wurtzite gallium nitride, Be-Mn pair (Be_i–Mn_Ga), charge +1, spin 5/2, about Cs symmetry, nucleus: Ga with 4 N at 1.90 to 1.96 Å, 3.0 Å from the atom with the most spin, mean of 2 alike
functional: DD-PBE0 on HSE06 geometries
remark: the isotropic part lacks core polarization
isotropic ⁶⁹Ga hyperfine coupling a: 8.18 MHz
axial ⁶⁹Ga hyperfine coupling b (A∥ = a + 2b): 0.78 MHz